Computed values

Task: estimate the r²SCAN+D3(BJ) result for TeSe3O8 [Pm, no. 6].
Answer: average nearest-neighbor distance around Se (CN = 3) 1.742 Å and average nearest-neighbor distance around Te (CN = 3) 1.919 Å

Q: What does r²SCAN+D3(BJ) give for Hg4Te3Se [Pm]?
A: The average nearest-neighbor distance around Se (CN = 3) is 2.635 Å and the average nearest-neighbor distance around Te (CN = 3) is 2.772 Å.

Q: What does HSE give for AgInSnTeSe3 [P1]?
A: The average nearest-neighbor distance around Se (CN = 3) is 2.624 Å.

Task: estimate the r²SCAN result for La2SeSO6Cl2 [Pm, no. 6].
Answer: average nearest-neighbor distance around Se (CN = 3) 1.702 Å and average nearest-neighbor distance around S (CN = 3) 1.546 Å

Q: What does r²SCAN+rVV10 give for MoWTeSe3 [Pm, no. 6]?
A: The average nearest-neighbor distance around Se (CN = 3) is 2.535 Å and the average nearest-neighbor distance around Te (CN = 3) is 2.708 Å.

Task: estimate the r²SCAN result for Li2KSbSe3S [Cm, no. 8].
Answer: average nearest-neighbor distance around Se (CN = 3) 2.603 Å and average nearest-neighbor distance around S (CN = 3) 2.471 Å

Q: What does r²SCAN+rVV10 give for Ge2SeS [Cm]?
A: The average nearest-neighbor distance around Se (CN = 3) is 2.543 Å and the average nearest-neighbor distance around S (CN = 3) is 2.423 Å.

Q: What does r²SCAN+D3(BJ) give for PtHf2Se3STe2 [Cm, no. 8]?
A: The average nearest-neighbor distance around Se (CN = 3) is 2.630 Å and the average nearest-neighbor distance around S (CN = 3) is 2.454 Å.